DFT results

Q: What does LAK give for an iodine dopant on a bromine site in ordered Cs₀.₇₅Rb₀.₂₅Br [Im3̄m] (sublattice concentration 1/16)?
A: The calculated maximum bandgap in the neighbourhood of the Fermi energy is 4.738 eV and the calculated gap between the highest occupied and lowest unoccupied levels is 4.738 eV.

Q: What does HSE06 give for RbKZnGe [Amm2]?
A: The calculated maximum bandgap in the neighbourhood of the Fermi energy is 0.765 eV and the calculated gap between the highest occupied and lowest unoccupied levels is 0.765 eV.

Task: estimate the RS-DDH result for a ruthenium dopant on an aluminum site (site 1 of 4) in kyanite (Al₂SiO₅) [P1̄] (sublattice concentration 1/8).
Answer: calculated maximum bandgap in the neighbourhood of the Fermi energy 4.349 eV, calculated gap between the highest occupied and lowest unoccupied levels 4.349 eV, total magnetic moment per cell 1 μ_B and highest spin magnetic moment among all atomic sites 0.722 μ_B
As measured, undoped Al2SiO5 (kyanite, P-1) has a band gap of 9.4 eV (300 K, normal-incidence specular reflectance).

Task: estimate the LDA result for CaPb4S5 [I4/m].
Answer: calculated maximum bandgap in the neighbourhood of the Fermi energy 1.057 eV and calculated gap between the highest occupied and lowest unoccupied levels 1.057 eV